Calculated properties

Task: estimate the r2SCAN result for Y$_{2}$SiSe (R-3m).
Answer: atomic volume 24.9 A^3/atom